1. monoclinic C₁₆H₁₇O₂N in P2₁: r²SCAN+D4 bulk modulus 11 GPa
2. trigonal BiRuO₃(SeO₄) in P3̄: r²SCAN+rVV10 bulk modulus 56 GPa
3. rhombohedral Ag₂CdSn₃Se₂S₆ in R3̄m: r²SCAN+rVV10 bulk modulus 64 GPa
4. hexagonal Zr₂Al₃C₄ in P6₃/mmc: r²SCAN bulk modulus 201 GPa [measured: Zr2Al3C4 (P63mc): bulk modulus 195 GPa (ceramic)]
5. orthorhombic nickel(IV) oxide in Pnnm: r²SCAN+rVV10 bulk modulus 248 GPa
6. trigonal Ca₂NiF₆ in P3̄: r²SCAN+U+rVV10 bulk modulus 105 GPa
7. cubic Sc₅Se₂S₆ in P4₃32: r²SCAN+rVV10 bulk modulus 56 GPa
8. trigonal Hf₁₁Al₃B₁₆ in P3̄m1: r²SCAN bulk modulus 195 GPa